Computed values

HISS predicts that Si-site Cd in alpha-quartz SiO2 (N↑ − N↓ equivalent to 4 μB at q = +2 and 3 μB at q = +1, higher-lying local minimum at q = +1) (remark: the same atoms are lower as another defect; the spin is unsure; such values missed their lab check) has a vertical emission energy if radiative (electron capture at charge +2) of 6.79 eV and a vertical photoionization energy (hole release from charge +2) of 2.19 eV.
PBEsol ΔSCF on r2SCAN+rVV10 geometries gives a surface In atom (bonded to 4 O, and to Cl of the adsorbate; 1.1 Å below the adsorbate-free surface's top heavy atom) beside intact adsorbed ZnCl2 on bare a-InGaZnO4 (at a coverage of 0.86/nm²) (remark: its lab check passed, but had no case like this; one small patch, and a learned potential made the glass; its calibration, in a metal, may not carry over) a core-level In 3d5/2 binding energy (from the vacuum level of the adsorbate-free surface, calibrated to one measured line) of 450.37 eV.